Zn3S2Te in P3m1 by PBEsol+D3(BJ) → average volume per atom 21.7 Å^3/atom
SrIn2I4 in C2/m by r2SCAN → reciprocal of the direction-averaged inverse hole effective mass 1.042 m_e
FeN2 in Pnnm by LDA → net spin moment 0.00 μB per atom
Sc2Te in I4/mmm, (001) plane strained biaxially by +3% by BEEF-vdW → average volume per atom 23.7 Å^3/atom
AgAu3P2Sb2Sr4 in Imm2 by PET-OMAD-S (machine-learned potential) → average volume per atom 25.0 Å^3/atom
As4Ba3P2Sr3 in P-62m by LDA (remark: doubtful: it includes the strain energy of another functional's geometry) → ΔHf -1.16 eV per atom
ordered Ge1.5Si1.5C in Pmm2, P = 6 GPa by HSE12s → average volume per atom 15.0 Å^3/atom
Ni3Zr5 in P4/mmm by r2SCAN → average volume per atom 18.0 Å^3/atom
Ni2ReTi3 in P4/mmm by r2SCAN → near-Fermi-level density of states (DOS, window half-width ≈ 0.2 eV) 1.024 states/eV per atom
CsCl-type InPd, under uniaxial strain of +1.6% in the [110] direction by HSE06 → lowest optical phonon frequency at Γ (imaginary shown as negative) 130.5 1/cm
ordered Rb0.5K0.5LiSe in P4mm, (110) plane strained biaxially by +3% by r2SCAN → lowest optical phonon frequency at Γ (imaginary shown as negative) 67.95 1/cm, average electronic part of the relative permittivity 3.692, mean long-wavelength refractive index 1.921
CuSbTe in C2/c by PET-OMat-S (machine-learned potential) → bulk modulus K 31 GPa
ordered AlP0.2Sb0.8 in R3m by PBEsol (remark: doubtful: the gap is so narrow that the bands may be inverted) → electron effective mass m* 0.14 m_e
InLiS2 in R-3m by r2SCAN+rVV10 (remark: doubtful) → reciprocal of the direction-averaged inverse hole effective mass 0.718 m_e
BaCu2Mg in R-3m, in the unit cell of BaMgAu2 by PBEsol → near-Fermi-level density of states (DOS, window half-width ≈ 0.2 eV) 0.554 states/eV per atom, mean Fermi speed 5.328 10⁵ m/s
AuGa2La3 in P4/mmm, (001) plane strained biaxially by -2.25% by LDA → average volume per atom 24.6 Å^3/atom
ordered BaCaSi0.5Ge0.5Te4 in Pm by HSE06 → calculated electronic band gap 1.16 eV
ordered MgS0.5Se0.25Te0.25 in Amm2 by PBEsol → reciprocal of the direction-averaged inverse hole effective mass 0.499 m_e, shear modulus (VRH average) 15.15 GPa, VRH Young's modulus 41.13 GPa, Poisson's ratio (Voigt–Reuss–Hill average) 0.358, longitudinal wave speed cL in a polycrystal 4.812 km s⁻¹
Ba2Bi3 in Immm, -1% biaxial strain in the (001) plane by MACE-MPA-0 (machine-learned potential) (remark: without LO-TO splitting) → highest optical phonon frequency at Γ 96 1/cm
Al8CuTiW2 in P312 by MACE-MPA-0 (machine-learned potential) → bulk modulus K 140 GPa
NaH3N3C3O3Cl in R3m, (0001) plane strained biaxially by -1.5% by LDA → direction-averaged in-plane stress σip (positive for tension) -1.169 GPa
ordered AuTe0.5S1.5 in Cc by r2SCAN → transverse elastic wave velocity in the polycrystal 0.976 km s⁻¹, θD^el 110.4 K
AsGeRb in P3m1 by PBEsol+D3 (remark: doubtful: the gap is so narrow that the bands may be inverted) → electron effective mass m* 0.53 m_e
Cl4Cu2Zn in P-42m by PET-OMat-S+D3(BJ) (machine-learned potential) → C44 18.11 GPa, highest zone-center phonon frequency of the computed cell 280.8 1/cm, Poisson's ratio (Voigt–Reuss–Hill average) 0.351, longitudinal wave speed cL in a polycrystal 3.503 km s⁻¹, transverse elastic wave velocity in the polycrystal 1.680 km s⁻¹, θD^el 204.6 K
ordered Mg2Sn0.5Ge0.5O4 in F-43m by PET-OMAD-S (machine-learned potential) → bulk modulus K 153 GPa
Co3CsK2Se6 in C2/m by HSE06 → average volume per atom 22.1 Å^3/atom
ScZnAlO4 in R3m by PBE0 → calculated direct band gap 5.790 eV
CuGe2LaMn in I-4m2 by PBEsol+SOC → net spin moment 0.68 μB per atom
AlB2N3 in I-4m2, (001) plane strained biaxially by -0.5% by SOGGA → strain energy 0.773 meV/atom, direction-averaged in-plane stress σip (positive for tension) -3.135 GPa
HfS4Sn in Cmmm by TM → average volume per atom 22.6 Å^3/atom
B1 BrNa by HSE06@PBE → calculated direct band gap 5.310 eV; vs experiment: band gap 7.5 eV (NaCl structure)
BaCaZn in P4/mmm by r2SCAN+SOC → ΔHf -0.12 eV per atom